First-principles data

ordered Hf$_{2.5}$Zr$_{0.5}$N$_2$ (C2/m) was studied in r2SCAN meta-GGA, where its net magnetization equals 0.00 μ_B/atom.